the reaction Ru(Me-amd)(CO)2* → Ru(CO)2* + Me-amd* on Ru(10-15) (Me-amd: N,N'-dimethylacetamidinate) was studied in harmonic transition-state theory on rev-vdW-DF2 (remark: this method missed its lab check on barriers), where its log10 of the forward rate constant in s⁻¹ at 200 °C equals 10.8, its log10 of the forward rate constant in s⁻¹ at 300 °C equals 11.2, its log10 of the forward rate constant in s⁻¹ at 400 °C equals 11.6 and its base-10 logarithm of the per-site reverse rate constant in s⁻¹ at 300 °C and unit coverages equals 8.3.
the reaction MoCp(CO)* → Mo(CO)* + (Cp)* on Mo(111) was studied in harmonic transition-state theory on optB88-vdW//rev-vdW-DF2 (remark: the same calculation in rev-vdW-DF2 missed its lab check on barriers), where its log10 of the forward rate constant in s⁻¹ at 200 °C equals 5.4, its log10 of the forward rate constant in s⁻¹ at 300 °C equals 6.7, its log10 of the forward rate constant in s⁻¹ at 400 °C equals 7.6 and its base-10 logarithm of the per-site reverse rate constant in s⁻¹ at 300 °C and unit coverages equals 8.0.